First-principles data

Mo3Ti3B4 (Amm2)
functional: r2SCAN
E_form: -0.7 eV per atom

ScFe8Mn7La8Ca8O48 (P1)
functional: r2SCAN+U
E_form: -2.8 eV per atom